We ran LDA on β-Sn (I4$_{1}$/amd) (at a pressure of 2 GPa) and found that its resistivity times mean free path, ρλ (in the basal plane) is 7.708 10⁻¹⁶ Ω m² and its resistivity times mean free path, ρλ (along c) is 8.994 10⁻¹⁶ Ω m². We ran r²SCAN on HfZrTi2N4 (I-4m2) and found that its volume is 10.8 Å³ per atom. When HfSiC2 (P3m1) (+3% uniaxial strain along [1-100]) is calculated with LDA, the hole mass (harmonic mean over directions) is 0.928 m_e, the energy relative to the unstrained cell is 7.133 meV/atom and the uniaxial stress, positive in tension is 5.965 GPa. When rock-salt ZrC (Fm$\bar{3}$m) (under biaxial strain of +1.5% in the (001) plane) is calculated with PBEsol+SOC, the density of states within about 0.2 eV of the Fermi level is 0.151 states/eV per atom and the mean Fermi velocity is 5.355 10⁵ m/s. We ran HSE06@PBE on B1 SrS (at a pressure of 1 GPa) and found that its calculated smallest direct gap is 3.957 eV. Measurements on SrS (NaCl structure, Fm-3m) at ambient pressure find a smallest direct gap of 4.83 eV (2 K, at X). We ran LDA on NaGaTe2 (I-42d, No. 122) and found that its volume is 31.6 Å³ per atom. We ran LDA on ZrInN$_{2}$ (P4/mmm) and found that its calculated band gap is 0.00 eV. When Ru$_{3}$OsAl$_{4}$ (Im$\bar{3}$m) is calculated with PET-OMAD-S (machine-learned potential), the shear modulus (Hill average) is 102.1 GPa, the Young's modulus (Hill average) is 264.2 GPa, the highest zone-centre vibration of the computed cell is 363.1 cm⁻¹, the energy of mixing from OsAl and RuAl in the Pm-3m structure is 0.446 meV/atom, the Poisson's ratio (Hill average) is 0.293 and the longitudinal speed of sound in a polycrystal is 6.083 km/s. When Al3NP2 (P3m1) (-1.6% biaxial strain in the (11-20) plane) is calculated with PBEsol (remark: without LO-TO splitting), the highest zone-center phonon is 688 cm⁻¹. We ran HSE06@PBE on zinc-blende CdSe (F$\bar{4}$3m) and found that its calculated band gap is 1.40 eV. Experiment gives it a band gap of 1.7 eV (sphalerite, 300 K, direct). When Ge$_{2}$STe (R3m) is calculated with rev-vdW-DF2, the calculated smallest direct gap is 0.627 eV. We ran PBEsol on VH2 (Fm-3m) (on the lattice of NbH2) and found that its mean distance to the nearest neighbour is 1.956 Å and its mean distance from the V site to its 8 nearest neighbours is 1.956 Å.